DFT results

We ran HSE06 on orthorhombic ordered MnAl0.5In1.5 (space group #69) (remark: doubtful: the cell and its end members may not have kept one structure) and found that its ΔH_mix relative to MnAl2 (P4/mmm) and MnIn2 (P4/mmm) is 40.93 meV per atom.